DFT results

DFT-HSE06 run on IrNdP [I4_1md, No. 109] finished: electronic density of states near the Fermi level (within about 0.2 eV) = 0.363 states/eV per atom, spin polarisation in the vicinity of the Fermi level = 1.07 %, largest atomic spin magnetic moment = 2.866 μ_B
DFT-r2SCAN run on Ag2Au2Ga [P4/mbm, No. 127] finished: electronic density of states near the Fermi level (within about 0.2 eV) = 0.301 states/eV per atom, total energy with respect to the C2/c structure = 48.16 meV per atom
OFR2 run on AlSnTi6 [Pmm2, No. 25] finished: electronic density of states near the Fermi level (within about 0.2 eV) = 0.934 states/eV per atom
DFT (LDA) run on AlB2 [P6/mmm], +1.2% shear strain between [11-20] and [1-100] finished: electronic density of states near the Fermi level (within about 0.2 eV) = 0.120 states/eV per atom, strain energy = 0.928 meV per atom, τ_shear = 3.029 GPa